DFT results

1. regular Si-Si bond with added NH near the interface of SiO2 on relaxed Si0.25Ge0.75(001), d_int = 0.7 Å (in Si0.25Ge0.75, from interface #2): TASK (remark: one site in one model; shallow levels aren't counted; a lower structure may be missing) defect charge q stable over the whole Si0.25Ge0.75 bandgap 0.00 e